compound & space group & system & method & remark & result \\
\hline
HfZrO$_{4}$ & Pc, No. 7 & N$_{O}$–Ga$_{Hf}$, polar orthorhombic phase, Hf and Zr in alternate (001) planes, charge -1, spin 1/2, on the O site with 2 Hf and 1 Zr at a mean 2.11 Å, about C1 symmetry, nucleus: O with 1 Hf at 2.03 Å and 2 Zr at 2.03 to 2.13 Å, 2.91 Å from the atom with the most spin & r2SCAN on HSE06 geometries & this charge is never the stable one & ¹⁷O quadrupole coupling constant -1.00 MHz; net spin within the atom's Voronoi cell 0.017 electrons \\
TiB$_{2}$ & P6/mmm, No. 191 & one N atom captured by the B monovacancy & PBEsol on rescaled r2SCAN geometries & not checked against measurements & log10 of the vacancy concentration per host atom required to trap 50% of the N at 100 °C -70.7; log10 of the vacancy concentration per host atom required to trap 50% of the N at 400 °C -39.4; log10 of the vacancy concentration per host atom required to trap 50% of the N at 800 °C -24.7 \\
reaction Rh(acac)(cod)* + O* → Rh(cod)* + CH3C(O)2CHC(CH3)O* on Rh(111) precovered with 7.6 O per nm² & - & 1.57 nm² cell, acac: acetylacetonate, cod: 1,5-cyclooctadiene & optB88-vdW//rev-vdW-DF2 & the same calculation in rev-vdW-DF2 missed its lab check on clean surfaces' barriers; the layer rearranges into a higher form than its reference, and a lower one may exist; the layer has a lower arrangement that the search missed; the barrier may be too high, as the path starts above the reactants' lowest state; the search may have missed a lower arrangement of the layer; the barrier may be too low, as DFT didn't follow the whole path; DFT didn't follow the whole path & activation barrier from reactants adsorbed at infinite separation 1.78 eV \\
reaction Pt(acac)2(g) + 4 chd(g) → Pt(s) + 2 Hacac(g) + 4 C6H6(g) + 3 H2(g) & - & Hacac: acetylacetone (enol), acac: acetylacetonate, chd: 1,3-cyclohexadiene & ωB97M-V with measured sublimation enthalpies & this method missed its lab check & reaction enthalpy at 298 K -2.98 eV \\
amorphous Al$_{2}$O$_{3}$ on an amorphous InGaZnO$_{4}$ substrate & - & O atom (bonded to 3 Al at 1.79 to 1.94 Å; 2.8 Å from the defect's centre; 4.5 Å into the amorphous Al2O3 from the interface) at an O vacancy with added N (charge -1; 2.6 Å into the amorphous Al2O3 from the interface) in a stack & HSE06 & one small model of the interface; includes a wider rearrangement of the stack & ground-state O partial charge from intrinsic atomic orbitals -0.89 e \\
zirconium-doped InP (F-43m) with a dopant concentration of 6.1×10²⁰ atoms/cm³ (3.12% of the indium replaced) & - & periodic supercell, dopant charge state q = 0, undoped r2SCAN+rVV10 cell parameters, site point group -42m & r²SCAN & not checked against measurements; another form is close in energy, and other methods may prefer it & theoretical lattice-strain contribution to the doping-induced band gap change -0.013 eV \\
Ge(100)-(2×1), with one H on each dimer atom & - & etch step (*Ge)2(*GeH)Ge(OH) + H2O(g) → (*Ge)(*GeH)Ge(OH)2 + *GeH (H2O breaking the Ge-Ge back bond), 1.28 nm² cell & HSE06-D3(BJ)//r2SCAN+rVV10 with a ωB97M-V cluster correction & not checked against measurements & adsorption energy of the pre-reaction complex (negative if exothermic) -0.47 eV; ΔE$_{rxn}$ from isolated reactants to product 0.45 eV \\
h-BN & P63/mmc & C on N's site next to C on N's site, at the measured lattice, charge -1, spin 1/2, about C2v symmetry, nucleus: N with 3 B at 1.43 to 1.46 Å, 2.54 Å from the atom with the most spin, mean of 2 alike & HSE06 & - & ¹⁴N Fermi contact hyperfine constant 0.20 MHz; axial part b of the ¹⁴N hyperfine interaction (A∥ = a$_{iso}$ + 2b) 0.84 MHz; ¹⁴N NQCC -0.50 MHz; asymmetry of the EFG tensor 0.12; net spin within the atom's Voronoi cell 0.016 electrons; net p-electron spin within the atom's projector augmented-wave sphere 0.011 electrons \\